## wurtzite SiGe in P6_3mc
LDA results
remark: doubtful: it includes the strain energy of another functional's geometry
relative total energy (Pmm2 phase taken as zero): 13.41 meV atom⁻¹

## Pb5S3Te2 in R-3m, -1.6% isotropic strain within the (0001) plane
PBEsol results
lattice strain perpendicular to the (0001) planes: 1.766 %

## Sn2GeSi3N8 in Pm, +2.4% uniaxial strain along [001]
PBE results
me*: 0.31 m_e

## TeMoO6 in Pm
rVV10 results
volume per atom: 12.5 Å3/atom

## PdAuAgIn in F-43m
LDA results
lowest q = 0 optical phonon frequency ν_opt (minus sign if imaginary): 116.6 1/cm

## cubic barium fluoride
PBE results
ε(0): 8.3
experimental value: static permittivity = 7.33 (fluorite, single crystal, at 1 MHz)

## C15 Laves phase BaPd2, +0.8% isotropic strain within the (001) plane
RPBE results
remark: doubtful
DOS within ~0.2 eV of EF: 0.253 states/eV per atom

## CdMn2ZnTe4 in R3m, [11-20] axis strained uniaxially by +1.6%
PW91 results
magnetic moment per atom: 1.25 Bohr magnetons per atom